Calculated properties

* PbHfS3 (Cmcm), (010) surface: r2SCAN+rVV10 surface formation energy 0.5 J/m^2
* (213̄1) rhombohedral CdZn₃B₆O₁₃ surface (R3m): r2SCAN meta-GGA surface formation energy 1.2 J/m^2